wurtzite AlN in P63mc, interstitial Ni, charge +2, 2 unpaired electrons by r²SCAN + T-matrix (remark: not checked against measurements; the defect's scattering is probably a little low; a charged defect's resonance can depend on the cell's size; leaves out scattering by the defect's spin or reorientation) → frequency of the lowest phonon-scattering resonance, sharp or broad, determined from scattering phase shifts 5.4 THz
zincblende SiC, interstitial Mn atom, charge +2, 5 unpaired electrons by HSE06 (partly with r²SCAN force constants) + T-matrix (remark: not checked against measurements; the defect's scattering is probably a little low; a charged defect's resonance can depend on the cell's size; leaves out scattering by the defect's spin or reorientation) → frequency of the lowest phonon-scattering resonance, sharp or broad, determined from scattering phase shifts 6.8 THz
C in #227, substitutional Sr, charge -1, 1 unpaired electron by r²SCAN + T-matrix (remark: not checked against measurements; leaves out scattering by the defect's spin or reorientation; its structure depends on the supercell's size) → frequency of the lowest phonon-scattering resonance, sharp or broad, determined from scattering phase shifts 3.7 THz